Computed values

β-quartz germanium dioxide was studied in DFT (PBE) (remark: doubtful), where its orientationally averaged effective hole mass (harmonic average) equals 3.519 mₑ.
Within RPBE+D3, B1 rubidium fluoride (remark: doubtful) is found to have an orientationally averaged effective hole mass (harmonic average) of 4.041 mₑ.
GeSi7 (R3m) (-1% biaxial strain in the (0001) plane) was studied in DFT-LDA, where its orientationally averaged effective hole mass (harmonic average) equals 0.205 mₑ, its E_strain equals 2.611 meV/atom and its mean in-plane stress σ∥ (positive = tensile) equals -2.164 GPa.
Within vdW-DF-cx, moschelite (HgI) (I4/mmm) (at 2 GPa) is found to have an orientationally averaged effective hole mass (harmonic average) of 0.389 mₑ.